DFT results

When ScHf2Al2 (P4/mbm) is calculated with r²SCAN, the electrons per atom (filled shells, Sc 3d) is 1.7, the band centre from the Fermi level (filled shells, Sc 3d) is -1.03 eV, the electrons per atom (filled shells, Hf 5d) is 3.2, the band centre from the Fermi level (filled shells, Hf 5d) is -1.55 eV, the electrons per atom (filled shells, Al 3p) is 2.4 and the band centre from the Fermi level (filled shells, Al 3p) is -2.42 eV.

When La2Pd3Al4Sn (P-4m2) is calculated with r²SCAN, the permittivity at 633 nm (ε1) is -0.15 and the permittivity at 633 nm (ε2) is 19.

When Y6Si2TeS3 (C2/m) is calculated with r²SCAN, the interband ε2 (0.5 eV) is 3.7, the interband ε2 (0.75 eV) is 10, the interband ε2 (1 eV) is 8.5, the interband ε2 (1.25 eV) is 9.3, the interband ε2 (1.5 eV) is 9.2 and the interband ε2 (2 eV) is 8.3.

When YbIrF7 (P2_1) is calculated with r²SCAN, the sizes of spin moments (with spin-orbit coupling, Yb) is 0.84 μB and the net spin moment (with spin-orbit coupling) is 1.73 μB per formula unit.

When Rb2H2Se (C2/c) is calculated with r2SCAN+rVV10, the electron mass (along b) is 0.60 m_e, the electron mass (at 5° from [101]) is 0.66 m_e and the electron mass (at 6° from [10−1]) is 0.89 m_e.

When Hf3Zr3Al2 (R32) is calculated with r²SCAN, the site moments (Zr) is 0.06 μB.

When Rh4AlSi3 (R3) is calculated with r²SCAN, the unscreened plasma energy of free electrons is 3.04 eV, the lowest plasmon is 21.63 eV, the sunlight absorbed by an opaque piece is 54 %, the daylight through a 10 nm film is 31 %, the width of hyperbolic range is 0.00 eV and the mean interband ε2 from 800 to 2500 nm is 18.

We ran r2SCAN+U on MnFe(PO4)2 (P2_1/m) and found that its electron density of states mass is 3.3 m_e, its effective density of conduction states at 300 K is 1.5e+20 per cm³, its distance to the next conduction band of its spin is 0.35 eV, its hole mass is 1.7 m_e, its hole density of states mass is 3.4 m_e and its effective density of valence states at 300 K is 1.6e+20 per cm³.